DFT results

With r²SCAN-D4//ωB97X-D3(BJ), we obtain for the gas-phase ion-pair dissociation e⁻ + C₂F₅CN → CF₂CF₂CN⁺ + F⁻ + e⁻ (parent molecule: pentafluoropropionitrile) (remark: not checked against measurements) a thermodynamic threshold energy at 0 K of 11.34 eV.

With r²SCAN + spin-orbit coupling + Boltzmann transport, we obtain for cubic ScPd in Pm-3m, cubic (remark: the same calculation in r2SCAN missed its lab check) a phonon-limited electrical resistivity at 295 K of 10.6 uOhm cm, a phonon-limited electrical resistivity at 373 K of 13.5 uOhm cm and a phonon-limited electrical resistivity at 673 K of 24.3 uOhm cm.

Calculations on a shorted capacitor of polar (Pca21) Hf0.5Zr0.5O2 (001) between O-ended IrO2(100) electrodes (8 cation planes thick, ordered alloy, rutile IrO2 strained to fit the film, abrupt single-domain model, polarization counted from cubic fluorite, polarized from bottom to top, with one O moved from the film's outermost layer into the electrode at the top interface, one per 79 Å², neutral cell) with PBEsol with a finer k-mesh on r²SCAN+rVV10 geometries (remark: not checked against measurements; an electrode reconstructed; an unfinished lab check has two electrodes in the wrong order; the film became distorted at an interface) yield a ΔE for O transfer (film → electrode) of 5.12 eV.

Calculations on a Si atom (bonded to 3 Si at 2.35 to 2.38 Å; 0.0 Å from the defect's centre; 0.4 Å into the Si from the Si/SiO2 interface at the channel's upper face) at a Si dangling bond (backed by three Si) (charge -1; 0.4 Å into the Si from the Si/SiO2 interface at the channel's upper face) in a stack of HfO2/SiO2 on Si(001) (model 2) with PBEsol ΔSCF on HSE06 geometries (remark: atoms' shifts narrowly missed their lab check; one small model of the interface; the frozen core made Si's shifts 12% too large in test molecules) yield a Si 2p XPS chemical shift from the mean binding energy inside the defect-free silicon of -1.17 eV, an initial-state component of the Si 2p binding-energy shift, referenced to the average peak position inside the pristine silicon of -1.12 eV and a contribution of final-state effects to ΔE_B(Si 2p), measured from the mean E_B inside the Si without the defect of -0.05 eV.

With r²SCAN molecular dynamics, we obtain for the recoil ejection of F from the surface of initially bare TiN(100), then modified (N replaced by 3 F: 5.6 per nm²) (F coordinated to 1 Ti of the surface and sitting 0.02 Å below the top atom, one run after a 8.328 eV kick straight out along the normal, lateral cell area 0.71 nm², 0 K) (remark: the fragment may still share charge with the slab where its flight was stopped) a potential energy change at 54.48 fs of 5.13 eV and a potential energy change at 66.41 fs of 5.37 eV.

With PBE0-D3(BJ)//ωB97X-D3(BJ), we obtain for the gas-phase dissociative ionization e⁻ + InMe(AsH3) → InMe + AsH3⁺ + 2 e⁻ (remark: not checked against measurements) a thermodynamic threshold energy at 0 K of 9.84 eV.

With DD-PBE0 on HSE06 geometries, we obtain for N on As's site next to a vacancy of Ga in zinc-blende GaAs in F-43m (charge -2, spin 1/2, about C1 symmetry, nucleus: As with 3 Ga at 2.44 to 2.47 Å, with the most spin) a quadrupole coupling constant e²qQ/h of ⁷⁵As of 45.2 MHz and an integrated spin magnetization in the atom's Voronoi volume of 0.266 electrons.

Calculations on polar orthorhombic Hf₀.₅Zr₀.₅O₂ (S.G. 29, Pca21), 3.12% O site vacancies, uncompensated ((111)-oriented film, ε = +2% (biaxial), one Hf₁₆Zr₁₆O₆₂ special quasirandom structure, monodomain, x1 along the long cell axis, x3 along P referenced to fluorite) with r²SCAN+rVV10 yield a clamped-ion e33 of 0.64 C/m², an internal-strain contribution to the piezoelectric constant e33 of -2.39 C/m² and a clamped-ion component C33 of the elastic tensor of 404 GPa.

With r2SCAN, we obtain for the Σ3 (111)[1-10] symmetric tilt grain boundary in bcc Fe (remark: this method missed its lab check; r2SCAN probably overstates its magnetism; a lower structure may exist) a grain-boundary energy, γ_GB of 1.385 J/m^2 and a ΔV/A of 0.30 Å.

Calculations on HfCl₄ adsorbate on a clean InP(110) substrate (molecular adsorption, coverage 0.68 nm⁻²) with r²SCAN+rVV10 yield a d_min(Cl_ads-In_surf) of 2.69 Å, a d_min(Hf_ads-P_surf) of 2.52 Å and a largest Hf-Cl bond length change upon adsorption of 0.196 Å.

With DD-RSH-CAM, we obtain for interstitial Ni in BN in F-43m (remark: a lower state may be missing; less sure for a partly filled d or f shell; this method missed its lab check) a (0/2-) defect level above the top of the valence band of 5.91 eV and a (0/2-) defect level below the bottom of the conduction band of 0.63 eV.

With PBE0-D3(BJ)//ωB97X-D3(BJ), we obtain for the gas-phase dissociative electron attachment e⁻ + ZrCl4(PMe3) → ZrCl4⁻ + PMe3 (remark: not checked against measurements) a thermodynamic threshold energy at 0 K of -0.47 eV.